DFT results

When a neutral Pt-on-Ge antisite defect in YPt2Ge [P63/mmc] (32 atoms/cell) is calculated with r2SCAN+SOC, the DOS near EF (about ±0.4 eV) is 0.426 states/eV per atom.